First-principles data

We ran EAM (force field) on FeAu₅ (C2/m, No. 12) and found that its shear modulus (Hill average) is 37.87 GPa, its Young's modulus (Hill average) is 105.9 GPa, its highest zone-centre vibration of the computed cell is 180.3 cm⁻¹, its Poisson's ratio (Hill average) is 0.399, its longitudinal speed of sound in a polycrystal is 3.529 km/s and its transverse speed of sound in a polycrystal is 1.450 km/s.
We ran PET-MAD-S 1.6 (machine-learned potential) on Cd₃HgSn₂Si₂P₈ (C2, No. 5) and found that its shear modulus (Hill average) is 31.05 GPa, its Young's modulus (Hill average) is 80.65 GPa, its highest zone-centre vibration of the computed cell is 506.3 cm⁻¹, its energy of mixing from Hg2SnSiP4 and Cd2SnSiP4 in the Ama2 structure is -1.176 meV/atom, its Poisson's ratio (Hill average) is 0.298 and its longitudinal speed of sound in a polycrystal is 4.751 km/s.
We ran DFT (PBEsol) on Hg2Mg2BeSe3Te2 (Cm) and found that its shear modulus (Hill average) is 16.41 GPa, its Young's modulus (Hill average) is 44.13 GPa, its highest zone-centre vibration of the computed cell is 482.3 cm⁻¹, its median energy of the optical transitions is 4.121 eV, its energy of mixing from Hg2Be3Se3Te2 and Hg2Mg3Se3Te2 in the Cm structure is 24.85 meV/atom and its Poisson's ratio (Hill average) is 0.345.
When CaLa2Zn3 (P4/mmm) is calculated with PET-OMat-S (machine-learned potential), the shear modulus (Hill average) is 21.77 GPa, the Young's modulus (Hill average) is 55.12 GPa, the elastic constant C11 is 56.99 GPa, the elastic constant C12 is 30.88 GPa, the elastic constant C13 is 28.86 GPa and the elastic constant C33 is 62.01 GPa.
We ran hybrid DFT (HSE06) on CdGa2SiAs4 (I-42m) and found that its shear modulus (Hill average) is 41.87 GPa, its Young's modulus (Hill average) is 104.9 GPa, its elastic constant C11 is 111.2 GPa, its elastic constant C12 is 49.98 GPa, its elastic constant C13 is 52.00 GPa and its elastic constant C33 is 104.6 GPa.
When Fe₂RuIr₈ (C2/m, No. 12) is calculated with MACE-MPA-0 (machine-learned potential) (remark: not the ground state), the shear modulus (Hill average) is 197.9 GPa, the Young's modulus (Hill average) is 499.2 GPa, the highest zone-centre vibration of the computed cell is 196.9 cm⁻¹, the energy of mixing from Fe3Ir8 and Ru3Ir8 in the C2/m structure is 1.124 meV/atom, the Poisson's ratio (Hill average) is 0.262 and the longitudinal speed of sound in a polycrystal is 5.702 km/s.
When ZrH₂S₂ (C2/m, No. 12) is calculated with r2SCAN+D3(BJ), the shear modulus (Hill average) is 13.72 GPa, the Young's modulus (Hill average) is 33.24 GPa and the Poisson's ratio (Hill average) is 0.212.
We ran PET-MAD-S 1.6 (machine-learned potential) on Sn₃CuAg₂ (R3̄c, No. 167) and found that its shear modulus (Hill average) is 9.54 GPa, its Young's modulus (Hill average) is 27.39 GPa, its highest zone-centre vibration of the computed cell is 200.4 cm⁻¹, its energy of mixing from SnCu and SnAg in the P63/mmc structure is 25.61 meV/atom and its Poisson's ratio (Hill average) is 0.435.
We ran PET-MAD-S 1.6 (machine-learned potential) on Rh₆CuAl₅ (Cmmm, No. 65) and found that its shear modulus (Hill average) is 106.9 GPa, its Young's modulus (Hill average) is 268.9 GPa, its Poisson's ratio (Hill average) is 0.258, its longitudinal speed of sound in a polycrystal is 6.178 km/s, its transverse speed of sound in a polycrystal is 3.529 km/s and its elastic Debye temperature is 494.6 K.
We ran PET-OMat-S (machine-learned potential) on Ni₂AgSn₄ (R3̄m, No. 166) and found that its shear modulus (Hill average) is 31.77 GPa, its Young's modulus (Hill average) is 83.39 GPa, its elastic constant C11 is 114.7 GPa, its elastic constant C12 is 55.79 GPa, its elastic constant C13 is 49.45 GPa and its elastic constant C33 is 128.1 GPa.
When Ru₅GeSi₄ (P4/mmm, No. 123) is calculated with PET-OMAD-S (machine-learned potential), the shear modulus (Hill average) is 106.7 GPa, the Young's modulus (Hill average) is 279.1 GPa, the elastic constant C11 is 438.1 GPa, the elastic constant C12 is 145.2 GPa, the elastic constant C13 is 147.8 GPa and the elastic constant C33 is 430.5 GPa.
We ran r2SCAN+rVV10 on CuSnSb (P3m1, No. 156) (remark: doubtful) and found that its shear modulus (Hill average) is 15.30 GPa, its Young's modulus (Hill average) is 40.31 GPa, its Poisson's ratio (Hill average) is 0.317, its longitudinal speed of sound in a polycrystal is 2.775 km/s, its transverse speed of sound in a polycrystal is 1.436 km/s and its elastic Debye temperature is 169.1 K.
When CaYLuO4 (Cmc21) is calculated with MACE-MPA-0 (machine-learned potential), the shear modulus (Hill average) is 48.20 GPa, the Young's modulus (Hill average) is 127.9 GPa, the highest zone-centre vibration of the computed cell is 594.6 cm⁻¹, the energy of mixing from CaLu2O4 and CaY2O4 in the Cmcm structure is 1.343 meV/atom, the Poisson's ratio (Hill average) is 0.327 and the longitudinal speed of sound in a polycrystal is 5.473 km/s.
We ran DFT (PBEsol) on chalcopyrite ZnGeSb₂ and found that its shear modulus (Hill average) is 27.69 GPa, its Young's modulus (Hill average) is 70.59 GPa, its elastic constant C11 is 77.87 GPa, its elastic constant C12 is 39.51 GPa, its elastic constant C13 is 39.35 GPa and its elastic constant C33 is 77.48 GPa.
We ran MACE-MPA-0 (machine-learned potential) on NdAlGe₂ (P3̄m1, No. 164) and found that its shear modulus (Hill average) is 21.39 GPa, its Young's modulus (Hill average) is 58.20 GPa, its elastic constant C11 is 94.25 GPa, its elastic constant C12 is 65.19 GPa, its elastic constant C13 is 49.75 GPa and its elastic constant C33 is 106.5 GPa.
When Y₃CuPd₃Ga₄ (Imm2, No. 44) is calculated with PET-MAD-S 1.6 (machine-learned potential), the shear modulus (Hill average) is 32.13 GPa, the Young's modulus (Hill average) is 86.90 GPa, the highest zone-centre vibration of the computed cell is 220.0 cm⁻¹, the energy of mixing from Y3Pd4Ga4 and Y3Cu4Ga4 in the Immm structure is 2.681 meV/atom, the Poisson's ratio (Hill average) is 0.352 and the longitudinal speed of sound in a polycrystal is 4.327 km/s.
We ran DFT (PBEsol) on Al₄SeS₃Te₂ (Cm, No. 8) and found that its shear modulus (Hill average) is 19.19 GPa, its Young's modulus (Hill average) is 46.56 GPa, its highest zone-centre vibration of the computed cell is 465.1 cm⁻¹, its energy of mixing from Al2Se2Te and Al2S2Te in the I41md structure is 0.811 meV/atom, its Poisson's ratio (Hill average) is 0.213 and its longitudinal speed of sound in a polycrystal is 3.884 km/s.
We ran DFT (LDA) on K₂LiRhH₆ (Fm3̄m, No. 225) and found that its shear modulus (Hill average) is 21.07 GPa, its Young's modulus (Hill average) is 53.16 GPa, its elastic constant C11 is 50.40 GPa, its elastic constant C12 is 30.58 GPa, its elastic constant C44 is 34.69 GPa and its highest zone-centre vibration of the computed cell is 1840 cm⁻¹.
We ran BEEF-vdW on Ga7AlTe3Se5 (P3m1) and found that its shear modulus (Hill average) is 10.90 GPa, its Young's modulus (Hill average) is 27.35 GPa, its elastic constant C11 is 69.55 GPa and its elastic constant C12 is 16.64 GPa.
We ran EAM (force field) on Co₁₂NiPd₃ (P6̄m2, No. 187) and found that its shear modulus (Hill average) is 56.91 GPa, its Young's modulus (Hill average) is 154.3 GPa, its elastic constant C11 is 254.3 GPa, its elastic constant C12 is 155.6 GPa, its elastic constant C13 is 120.9 GPa and its elastic constant C33 is 296.7 GPa.
We ran PET-OMat-S (machine-learned potential) on SrInAlTe4 (P4/nbm) and found that its shear modulus (Hill average) is 11.61 GPa, its Young's modulus (Hill average) is 29.38 GPa, its elastic constant C11 is 31.29 GPa, its elastic constant C12 is 16.21 GPa, its elastic constant C13 is 10.95 GPa and its elastic constant C33 is 51.30 GPa.
When Ta₄Nb (I4/m, No. 87) is calculated with PET-OMat-S (machine-learned potential), the shear modulus (Hill average) is 30.02 GPa, the Young's modulus (Hill average) is 85.42 GPa, the elastic constant C11 is 225.7 GPa, the elastic constant C12 is 165.2 GPa, the elastic constant C13 is 161.4 GPa and the elastic constant C33 is 228.0 GPa.
We ran MACE-MPA-0 (machine-learned potential) on Mg8Zn2S8TeSe (Cm) and found that its shear modulus (Hill average) is 18.49 GPa, its Young's modulus (Hill average) is 49.71 GPa, its highest zone-centre vibration of the computed cell is 381.1 cm⁻¹, its energy of mixing from Mg4ZnS4Se and Mg4ZnS4Te in the R3m structure is 2.641 meV/atom, its Poisson's ratio (Hill average) is 0.344 and its longitudinal speed of sound in a polycrystal is 5.334 km/s.
We ran PET-OMat-S+D3(BJ) (machine-learned potential) on CsRbAg2S6 (C2) and found that its shear modulus (Hill average) is 6.80 GPa, its Young's modulus (Hill average) is 18.20 GPa, its highest zone-centre vibration of the computed cell is 416.4 cm⁻¹, its energy of mixing from CsAgS3 and RbAgS3 in the C2/c structure is 2.883 meV/atom, its Poisson's ratio (Hill average) is 0.339 and its longitudinal speed of sound in a polycrystal is 2.665 km/s.
When Ca₂SnSiO₆ (C2/m, No. 12) is calculated with B3LYP, the shear modulus (Hill average) is 91.26 GPa, the Young's modulus (Hill average) is 230.5 GPa, the highest zone-centre vibration of the computed cell is 746.0 cm⁻¹, the Poisson's ratio (Hill average) is 0.263, the longitudinal speed of sound in a polycrystal is 7.637 km/s and the transverse speed of sound in a polycrystal is 4.332 km/s.
We ran MACE-MPA-0+D3(BJ) (machine-learned potential) on AsSeCl (P2₁/m, No. 11) and found that its shear modulus (Hill average) is 8.45 GPa, its Young's modulus (Hill average) is 22.30 GPa and its Poisson's ratio (Hill average) is 0.319.
When Mn2Zn5 (C2/c) is calculated with PET-OMat-S (machine-learned potential) (remark: not the ground state), the shear modulus (Hill average) is 37.39 GPa, the Young's modulus (Hill average) is 96.54 GPa, the Poisson's ratio (Hill average) is 0.291, the longitudinal speed of sound in a polycrystal is 4.163 km/s, the transverse speed of sound in a polycrystal is 2.261 km/s and the elastic Debye temperature is 310.4 K.
We ran MACE-MPA-0 (machine-learned potential) on Ti₆CO₂ (Pnnm, No. 58) and found that its shear modulus (Hill average) is 98.18 GPa, its Young's modulus (Hill average) is 254.2 GPa, its Poisson's ratio (Hill average) is 0.295, its longitudinal speed of sound in a polycrystal is 8.259 km/s, its transverse speed of sound in a polycrystal is 4.455 km/s and its elastic Debye temperature is 640.5 K.
We ran SevenNet-0 (machine-learned potential) on V₁₂AsP₃ (Fm3̄, No. 202) and found that its shear modulus (Hill average) is 50.04 GPa, its Young's modulus (Hill average) is 137.4 GPa, its highest zone-centre vibration of the computed cell is 253.4 cm⁻¹, its energy of mixing from V3P and V3As in the Pm-3n structure is 2.277 meV/atom, its Poisson's ratio (Hill average) is 0.373 and its longitudinal speed of sound in a polycrystal is 6.250 km/s.
When WS₃ (Pm3̄m, No. 221) is calculated with DFT (PBEsol), the shear modulus (Hill average) is 43.30 GPa, the Young's modulus (Hill average) is 113.9 GPa, the elastic constant C11 is 238.4 GPa, the elastic constant C12 is 35.14 GPa, the elastic constant C44 is 22.38 GPa and the Poisson's ratio (Hill average) is 0.316.
When Hf₂ZrTi₅N₈ (R3m, No. 160) is calculated with PET-OMAD-S (machine-learned potential), the shear modulus (Hill average) is 149.6 GPa, the Young's modulus (Hill average) is 375.1 GPa, the elastic constant C11 is 441.7 GPa, the elastic constant C12 is 131.7 GPa, the elastic constant C13 is 186.1 GPa and the elastic constant C33 is 393.8 GPa.
We ran PET-MAD-S 1.6 (machine-learned potential) on ScZrRuIn (P4mm, No. 99) and found that its shear modulus (Hill average) is 37.71 GPa, its Young's modulus (Hill average) is 97.80 GPa, its elastic constant C11 is 189.2 GPa, its elastic constant C12 is 34.87 GPa, its elastic constant C13 is 66.43 GPa and its elastic constant C33 is 73.76 GPa.